Calculated properties

According to DFT (r2SCAN), TbBS3 [Pna21] (at 300 K) has a cubic anharmonic force as a percentage of the harmonic force at classical thermal displacements of 16, a percentage of the inverse lifetime of heat-carrying phonons due to four-phonon collisions of 5 and a coherences' conductivity κC as a percentage of total lattice thermal conductivity of 8.